Simulation summary

formula, symmetry, system, method, remark, result
O-site F dopant in amorphous InGaZnO (In/Ga/Zn = 1/3/2), -, "charge -1, as a fluoride ion, with two electrons trapped near it, with F bonded to Ga at 1.97 Å, In at 2.15 Å", r²SCAN, a learned potential made the glass; in a larger cell the conduction band may take its electrons, harmonic frequency of the defect's highest localized mode with the host clamped 358 cm⁻¹; q_Bader of that F -0.80 e
gas-phase reaction Al(dmae)3 → Al(dmae)2 + dmae, -, dmae: 2-dimethylaminoethoxo, a collision-limit estimate on ωB97M(2)//PBE0-D3(BJ), not checked against measurements, "upper-bound log10 k(p→∞) at 200 °C, with k in s⁻¹ -36.0; upper-bound log10 k(p→∞) at 300 °C, with k in s⁻¹ -26.0; upper-bound log10 k(p→∞) at 400 °C, with k in s⁻¹ -19.0"
one Au atom on substrate-free monolayer 1H-WSe₂ with an isolated O_Se point defect in the top Se sublayer, -, "at the site where it settles coming from above, 81 atoms per repeat unit of the sheet", HSE06+rVV10 on r2SCAN+rVV10 geometries, -, highest occupied eigenvalue aligned to the electrostatic vacuum potential on the atom's side -5.14 eV; energy of the lowest unoccupied state referenced to the atom-side vacuum level -4.19 eV
ScAl, Pm-3m, interstitial Sc, RPBE + transition-state theory with r2SCAN vibrations, the same calculation in r2SCAN missed its lab check on diffusion in compounds; its lowest form is Sc on Al's site plus Al interstitial; a lower path may exist, "log₁₀ of the defect's own diffusivity (cm²/s, not multiplied by defect concentration) at 300 °C -13.8"
α-quartz GeO2, P3121, Mo on Ge's site, r²SCAN, the spin is unsure, "number of unpaired electrons (q = +2) 0.0; number of unpaired electrons (q = +1) 1; number of unpaired electrons (q = 0) 2; m_loc(Mo), q = +1, PAW-sphere projection 0.78 μB; m_loc(Mo), q = 0, PAW-sphere projection 1.60 μB"
a 5-layer stack of WSe2 in AbA BaB AcA CbC BcB stacking, -, "sites lettered from the bottom, anions in capitals", HSE06 on r2SCAN+rVV10 geometries, not checked against measurements, calculated E_gap 1.61 eV
monoclinic ZrO2, P21/c, "Os on Zr's site, net spin 0 μB at charge -2 and 1 μB at charge -3, in a metastable form at charge -2", r²SCAN, a lower electronic state was found; one charge is never the lowest (negative U); such values missed their lab check, emission linewidth at 0 K for electron capture by the -2 charge state 0.48 eV
zincblende indium monophosphide, "F4̄3m, No. 216", "P interstitial, charge 0, spin 1/2, about Cs symmetry, nucleus: P with 4 In at 2.53 to 2.56 Å, 4.93 Å from the atom with the most spin, mean of 2 alike", PBEsol on HSE06 geometries, -, Voronoi spin population of the atom 0.031 electrons